First-principles data

r2SCAN run on PmAgBi2 (P4/nmm) finished: atomic oxygen adsorption energy minus OOH adsorption energy from the r²SCAN meta-GGA = -2.73 eV